DFT results

TiPtSTe3 in Pm, #6, nanosheet, 2-layer-thick film by PBE+D3(BJ) => average nearest-neighbor distance 2.546 Å, thickness excluding van der Waals radii 9.596 Å, avg. interlayer spacing 6.151 Å